r²SCAN gives Cd1 Mg2 Sb6 Sr3 Zn3 [Pnma, No. 62] a magnetic moment of 0.00 μB per atom.